Computed values

According to rev-vdW-DF2, the reaction Ti(CH3)Cl3* + Si* → Ti(CH3)Cl2* + SiCl* on Si/Ti-terminated C54-TiSi2(131) (axes a < b < c) (remark: the barrier may be too low, as DFT didn't follow the whole path) has a breaking Ti-Cl bond distance at the TS of 3.22 angstrom, a d(Cl–Si) at the transition state for the incipient bond of 2.44 angstrom, a magnitude of the TS imaginary frequency with the slab atoms held fixed of 62 cm^-1, a Bader charge on the adsorbate in the transition state (net) of -0.48 e and a ZPE correction to the forward barrier of -0.03 eV.